First-principles data

formula	space group	case	functional	remark	energy relative to the Pmc21 ordering with 25% unlike pairs [meV per atom]
Co₂Ti₂SiGe	Pmc2₁	Pmc21 site ordering, fraction of unlike pairs = 67%	HSE12s	doubtful: it includes the strain energy of another functional's geometry	-2.119